First-principles data

When the point defect Pd$_{\mathrm{Hf}}$ in monoclinic HfO$_2$ (charge -2, atom: O with 1 Pd at 1.97 Å and 2 Hf at 1.99 to 2.12 Å, 2.0 Å from the defect) is calculated with r2SCAN meta-GGA, the ground-state Bader charge of O is -1.16 e and the change in O Bader charge relative to the perfect crystal is 0.13 e.

We ran r2SCAN on r2SCAN+rVV10 geometries on a surface O atom (bonded to H and Si, and to Nb of the adsorbate; donating an H bond to O; level with the adsorbate-free surface's top heavy atom) beside intact adsorbed NbF5 on α-cristobalite SiO$_2$ (101) with silanol number α$_{OH}$ = 4.9 nm⁻² (single silanols) (areal coverage of 0.61 per square nanometer) and found that its ground-state Bader charge of O is -1.47 e and its final-state Bader charge of O, including the core-hole charge is -1.04 e.